* gas-phase electron-impact dissociative ionization e + Ni(PF$_{3}$)$_{3}$ → Ni(PF$_{3}$)$_{2}$⁺ + PF$_{3}$ + 2e: ωB97M-V//ωB97X-D3(BJ) (remark: not checked against measurements; the double hybrid and the other functionals disagree) thermochemical threshold energy at 0 K 8.63 eV
* gaseous SnEtCl2, name: dichloro(ethyl)tin: ωB97X-D3(BJ) Sn-C distance (center to ligand) 2.177 Å, Sn-Cl distance (center to ligand) 2.341 Å, C-Sn-Cl angle 105 degrees, Cl-Sn-Cl angle 104 degrees
* self-trapped holes (a peroxide at charge +2) in amorphous Ga-Zn oxide (Ga:Zn = 1:2), on atoms within a few Å of an O site at the top of the valence band, originally bonded to Ga at 1.82 Å, Zn at 1.90 Å, Zn at 1.92 Å, Fermi level at the conduction band minimum, against the perfect film: HSE06 hybrid DFT (remark: a learned potential made the glass; not checked against measurements, and a related check on crystals missed; one site in one model) formation energy (charge +2) 3.82 eV
* the reaction N(CH3)3* → CH3N(CH2)CH3* + H* on Al/Co-terminated CoAl(110): rev-vdW-DF2 (remark: this method missed its lab check) activation barrier from the adsorbed reactant 0.56 eV, energy of the transition state relative to the gas-phase reactant -0.37 eV